As measured, Pt (Fm-3m) has a C11 of 347 GPa (fcc), a C12 of 250.7 GPa (fcc, 298 K) and a C44 of 76.5 GPa (single crystal, 300 K). DFT (r2SCAN) predicts that Pt (Fm-3m) has a 11 component of the elastic stiffness tensor in Voigt notation of 331 GPa, a 12 component of the elastic stiffness tensor in Voigt notation of 243 GPa and a 44 component of the elastic stiffness tensor in Voigt notation of 55.0 GPa.
DFT (r2SCAN) predicts that tetragonal Ca2Ni3PtAs4 (P-4m2) has an interband part of Im ε(ω) at a photon energy of 0.5 eV of 55, an interband part of Im ε(ω) at a photon energy of 0.75 eV of 57, an interband part of Im ε(ω) at a photon energy of 1 eV of 32, an interband part of Im ε(ω) at a photon energy of 1.25 eV of 31, an interband part of Im ε(ω) at a photon energy of 1.5 eV of 20 and an interband part of Im ε(ω) at a photon energy of 2 eV of 10.